Computed values

PBEsol+U gives cubic Cd1 Eu3 O4 (space group Pm3̄m, cubic) an average DOS within approximately ±0.2 eV of the Fermi level of 0.345 states/eV per atom, a near-EF spin polarization of 87.88 % and a max. atomic spin moment ms of 6.684 μ_B.

MS2 gives monoclinic Al2 As3 Ga1 In1 P1 (space group Pm, monoclinic) (ε_biax = +1.5% in the (001) plane) (remark: doubtful) a hole effective mass (harmonic mean over directions) of 0.213 m_e.

PW91 gives MoSiC2 (space group P3m1) (remark: doubtful: it includes the strain energy of another functional's geometry) an E_form of 0.19 eV per atom.

LDA gives TiNbRu4Al2 (space group R-3m) a calculated Eg of 0.00 eV.

LDA predicts that MnCoPt3Ni3 (space group P-4m2) (-2.25% biaxial strain in the (001) plane) has a cell parameter a of 3.539 Å, a lattice parameter c of 7.547 Å, a ρ of 15.37 g/cc, a nearest-neighbor distance averaged over all atoms of 2.503 Å, a shortest bond length from Co to its first coordination sphere of 2.503 Å and a longest center-to-vertex distance in the Co coordination polyhedron of 2.646 Å.

CHGNet 0.3.0 (machine-learned potential) gives monoclinic La2 Lu1 O6 Sc1 (space group Pm, monoclinic) (uniaxially strained by +1% along [001]) a mean atomic volume of 14.9 A^3/atom.

GGA-PBE gives Co3PtGeSi3 (space group R3) a calculated Eg of 0.00 eV.

rSCAN predicts that orthorhombic Ir1 O5 W1 (space group Amm2, orthorhombic) (ε_biax = +0.8% in the (001) plane) has a calculated Eg of 0.00 eV.

BLYP gives cubic BaZrO3 (space group Pm-3m) (started as Pm-3m) (remark: doubtful: it includes the strain energy of another functional's geometry) an energy relative to the P63/mmc phase of -50.19 meV per atom.

PET-OMAD-S (machine-learned potential) predicts that monoclinic S2 Se1 Zn3 (space group Cm, monoclinic) (ordered Imm2 structure) has a mean atomic volume of 20.2 A^3/atom.

PBE+D3(BJ) predicts that Zr2I3Br3 (space group Pm) (at 1.5 GPa) has a cell parameter a of 6.601 Å, a cell length b of 6.234 Å, a lattice parameter c of 6.823 Å, a ρ of 5.373 g/cc, a nearest-neighbor distance averaged over all atoms of 2.759 Å and a shortest bond length from I to its first coordination sphere of 2.869 Å.

PET-OMat-S (machine-learned potential) predicts that tetragonal Co9 Ta2 Ti1 (space group P4/mmm, tetragonal) has an E_form of -0.25 eV per atom.

PET-OMat-S (machine-learned potential) predicts that tetragonal Cr1 Nb1 O4 (space group I4̄m2, tetragonal) (ε_biax = +1% in the (001) plane) has a strain energy per atom of 2.566 meV per atom and a mean in-plane stress σ∥ (positive = tensile) of 3.281 GPa.

PET-MAD-S 1.6+D3(BJ) (machine-learned potential) gives t-Te ((0001) plane strained biaxially by +1.6%, remaining dimensions unchanged) a strain energy per atom of 2.241 meV per atom and a mean in-plane stress σ∥ (positive = tensile) of 0.609 GPa.

Experimentally, ZnS (15R, R3m) at ambient pressure has a = 3.82, c = 46.8 Å (hexagonal axes). Experimentally, ZnS (hexagonal, P63mc) at ambient pressure has a density of 4.087 g/cm³ (298 K). GGA-PBEsol gives 15R-ZnS (P = 3 GPa) a cell parameter a of 3.740 Å, a lattice parameter c of 45.92 Å, a ρ of 4.364 g/cc, a nearest-neighbor distance averaged over all atoms of 2.291 Å, a shortest bond length from Zn to its first coordination sphere of 2.290 Å and a longest center-to-vertex distance in the Zn coordination polyhedron of 2.296 Å.

r²SCAN+rVV10 gives orthorhombic B3 N4 Sc1 (space group Imm2, orthorhombic) a ρ of 2.885 g/cc, a nearest-neighbor distance averaged over all atoms of 1.520 Å, a cell parameter a of 2.651 Å, a cell length b of 11.33 Å, a lattice parameter c of 5.113 Å and an average Sc-site bond length (3 nearest neighbors) of 1.848 Å.

GGA-PBEsol gives cristobalite-type GeO₂ (space group P4₁2₁2, tetragonal) (under uniaxial strain of +1% in the [110] direction, other dimensions fixed) a strain energy per atom of -0.011 meV per atom and a uniaxial stress (tension positive) of 0.350 GPa.

HSE06 predicts that monoclinic Ge1 O7 Sc2 Si1 (space group Cm, monoclinic) (ε_biax = -0.8% in the (001) plane) has a calculated Eg^dir of 6.738 eV.

As measured, SiC (P63mc) has a band gap of 3.0 eV (6H, 300 K). HSE06 predicts that 6H-SiC (space group P6₃mc, hexagonal) (P63mc symmetry prior to optimization) has a calculated Eg of 3.02 eV.

In the lab, unstrained ZnO (P63mc) shows a band gap of 3.44 eV. HSE06@PBE predicts that ZnO (space group P42/mnm) (-0.5% biaxial strain in the (001) plane) has a calculated Eg^dir of 2.502 eV.

GGA-PBE predicts that TaW2Mo2C5 (space group P3m1) has a cell parameter a of 2.941 Å, a lattice parameter c of 14.25 Å, a ρ of 12.46 g/cc, a nearest-neighbor distance averaged over all atoms of 2.201 Å, a shortest bond length from C to its first coordination sphere of 2.178 Å and a longest center-to-vertex distance in the C coordination polyhedron of 2.271 Å.

r²SCAN+rVV10 gives Ba3Ti2O7 (space group Fmm2) (+2% biaxial strain in the (001) plane, other dimensions held) an electron effective mass of 1.21 m_e.

GGA-PBEsol predicts that orthorhombic Hf1 Si2 Ti1 (space group Cmmm, orthorhombic) has an average DOS within approximately ±0.2 eV of the Fermi level of 0.492 states/eV per atom and a mean Fermi speed of 4.049 10⁵ m/s.

When Sn (I41/amd) is measured, the longitudinal speed of sound is 3.3 km/s (isotropic) and the transverse speed of sound is 1670 m/s (298 K, rolled). When Sn (bct, I41/amd) is measured, the Vickers hardness is 0.049 GPa (annealed). When Sn (phase not stated) is measured, the Debye temperature is 195 K (0 K, calorimetric, low-temperature limit). When Sn (tetragonal, I41/amd) is measured, the Poisson's ratio is 0.33 (298 K). GGA-PBEsol gives Sn (space group P63/mmc) an elastic modulus C44 of 19.12 GPa, a Voigt-Reuss-Hill Poisson ratio ν_VRH of 0.276, a Vickers hardness (empirical model) of 3.359 GPa, a polycrystalline longitudinal elastic wave velocity vl of 3.567 km s⁻¹, a vt (polycrystal) of 1.983 km s⁻¹ and a Debye temperature derived from elastic moduli of 201.3 K.